## crystalline V3TaC4 on amorphous ZrO2 with 2 O/nm² between them
r2SCAN with HSE06 band edges results
remark: a learned potential made the glass; doubtful
hole injection barrier: 3.099 eV

## crystalline Mo<sub>3</sub>Cd on Al<sub>2</sub>O<sub>3</sub>, with 4.5 O/nm² at the interface
r2SCAN with HSE06 band edges results
remark: a learned potential made the glass; doubtful
hole injection barrier: 3.672 eV

## Dy<sub>0.6</sub>Hf<sub>0.4</sub>O<sub>1.46</sub>N<sub>0.16</sub> in contact with GaN
r2SCAN with hybrid band edges results
remark: a learned potential made the glass; 4f levels left out
valence band offset (VBO, hole barrier): 0.521 eV

## largely disordered La on HfSiO<sub>4</sub>, with 4.5 O/nm² at the interface
r2SCAN with HSE06 band edges results
remark: a learned potential made the glass; doubtful
hole injection barrier: 5.127 eV

## Pm-3m TbHg(100) on Pnma CsPbBr3(010)
r2SCAN+rVV10 with HSE06 band edges results
remark: this method failed a lab check: a barrier's change between two metals on one substrate; 4f levels left out
hole injection barrier: 1.37 eV

## crystalline Tc<sub>3</sub>Zr on ZrO<sub>2</sub>, with 7 O/nm² at the interface
r2SCAN with HSE06 band edges results
remark: a learned potential made the glass; doubtful
hole injection barrier: 3.778 eV

## Zr3Ta on amorphous ZrO2
r2SCAN with HSE06 band edges results
remark: a learned potential made the glass; doubtful
hole injection barrier: 4.196 eV

## largely disordered Hf<sub>3</sub>Ru on Al<sub>2</sub>O<sub>3</sub>, with 2 O/nm² at the interface
r2SCAN with HSE06 band edges results
remark: a learned potential made the glass; doubtful
hole injection barrier: 4.664 eV

## amorphous Al2Ca2O5 on 4H-SiC
r2SCAN with hybrid band edges results
remark: a learned potential made the glass
valence band offset (VBO, hole barrier): 2.179 eV

## PbPt on HfO<sub>2</sub>
r2SCAN with HSE06 band edges results
remark: a learned potential made the glass; doubtful
hole injection barrier: 3.643 eV

## largely disordered AuCd on HfO<sub>2</sub>, with 2 O/nm² at the interface
r2SCAN with HSE06 band edges results
remark: a learned potential made the glass; doubtful
hole injection barrier: 3.303 eV

## crystalline Hf<sub>3</sub>Mo on Al<sub>2</sub>O<sub>3</sub>
r2SCAN with HSE06 band edges results
remark: a learned potential made the glass; doubtful
hole injection barrier: 4.825 eV

## crystalline Cr<sub>3</sub>Ir on Al<sub>2</sub>O<sub>3</sub>, with 7 O/nm² at the interface
r2SCAN with HSE06 band edges results
remark: a learned potential made the glass; doubtful
hole injection barrier: 3.03 eV

## largely disordered CdMo on Al<sub>2</sub>O<sub>3</sub>, with 2 O/nm² at the interface
r2SCAN with HSE06 band edges results
remark: a learned potential made the glass; doubtful
hole injection barrier: 4.265 eV

## amorphous Ta0.8Ca0.2O2.2 on GaN
r2SCAN with hybrid band edges results
remark: a learned potential made the glass
valence band offset (VBO, hole barrier): 1.177 eV

## crystalline NbC on HfO<sub>2</sub>
r2SCAN with HSE06 band edges results
remark: a learned potential made the glass; doubtful
hole injection barrier: 3.817 eV